DFT results

According to DFT-r2SCAN, orthorhombic HfCoZn [Cmcm] (-0.75% axial strain in the [100] direction) (remark: without LO-TO splitting) has a highest phonon wavenumber at q = 0 (without LO–TO splitting) of 269 cm-1.